Simulation summary

At the AM05 level, tetragonal PtCoSi₄ (space group #123) (remark: doubtful: the cell and its end members may not have kept one structure) shows a mixing energy relative to CoSi₂ and PtSi₂ in the Fm3̄m structure of -13.67 meV per atom.